Simulation summary

KBS4O14 (Cc, No. 9) by r2SCAN meta-GGA → bulk modulus B0 12 GPa